Computed values

formula, case, method, remark, solute-to-nearest-N distance for the Ti solute [Å], solute-to-nearest-Al distance for the Ti solute [Å], Voronoi atomic volume of segregated Ti [Å^3]
Ti substituting for Sc at the coincidence interface of Al3Sc(111) with N-terminated TiN(111), "optimal segregation site, A = 0.87 nm² per solute, coincidence lattice of 1:4 surface meshes, azimuthal rotation 0°, TiN strained by -3.4% and -3.4%", DFT (r2SCAN), "an idealized interface, with no sites tried inside the TiN", 2.14, 2.75, 12.8